When *CH3CH2C(O)CHCCHC + *O → *CH3CHC(O)CHCCHC + *OH on Ru(0001) is calculated with optB88-vdW//rev-vdW-DF2 (remark: the same calculation in rev-vdW-DF2 missed its lab check; the barrier may be too low, as DFT didn't follow the whole path), the E_a relative to separately adsorbed reactants is 1.25 eV.
When *MoO2F2 + *Zn → *MoO2F + *ZnF on Mo(110) is calculated with optB88-vdW//rev-vdW-DF2 (remark: the same calculation in rev-vdW-DF2 missed its lab check; the saddle is only one stage's, and another may be higher; a lower path, on which other bonds change too, may exist; the barrier may be too low, as DFT didn't follow the whole path; DFT didn't follow the whole path), the E_a relative to separately adsorbed reactants is 0.91 eV.